a mean-field microkinetic model on rev-vdW-DF2 (worse than guessing on published processes) run on Rh(acac)3/NH3 thermal ALD of Rh on the Rh(111) substrate with an extra H2 step ending each cycle, doses: 10 Pa for 2 s then 100 Pa for 10 s then 100 Pa for 10 s, with 5 s purges, acac: acetylacetonate (remark: this model missed its lab check; the model has no sink for the precursor's carbon, so any that stays limits growth; the precursor may go on decomposing, so the real window may end far lower; the film may be impure) finished: lower bound of the atomic layer deposition temperature window, scanned over 50–400 °C = 200 °C